SrZn2O3 in Immm by GW (G0W0@r2SCAN) => quasiparticle weight at valence top 0.77, quasiparticle weight at conduction bottom 0.83
monoclinic PrS6Sm3 in P21/m by r2SCAN+rVV10 => electron mass (along b) 0.44 m_e, electron mass (normal to the ab plane) 0.91 m_e, electron mass (along a) 1.8 m_e
orthorhombic FeGaSc in Imma by r²SCAN => mean Bader basin volume (Sc) 11.7 Å³, mean Bader basin volume (Fe) 16.9 Å³, mean Bader basin volume (Ga) 18.8 Å³
PbSnO4 in Cmmm by r²SCAN => formation energy -1.40 eV/atom
orthorhombic Cs2O2PtRb in Pnnm by r2SCAN+rVV10 => calculated least direct gap 0.37 eV, calculated band gap with spin-orbit coupling 0.27 eV
cubic Fe2Re3 in P4132 by r²SCAN => site moments (Re) -0.12 μB, site moments (Fe) 2.22 μB
Li4Ga in R-3m by r²SCAN => mean Bader charge (Li) 0.83 e, mean Bader charge (Ga) -3.34 e
orthorhombic IrPd3Y4 in Pmm2 by r²SCAN => states at the Fermi level 0.67 per eV per atom
kalsilite (AlKO4Si) in P63 by HSE06 => calculated band gap 6.35 eV
tetragonal As2Ca6NO in P4/mmm by r²SCAN => field gradient's asymmetry (N) 0.00, quadrupole coupling size (N) 0.090 MHz, highest NQR line (N) 0.067 MHz
Ba2SrRuO6 in I4/m by HSE06 => calculated band gap 0.60 eV
Cs3AsO4 in Pnma by r²SCAN => energy above hull 0.0 meV/atom, cohesive energy 3.89 eV/atom, density 4.74 g/cm³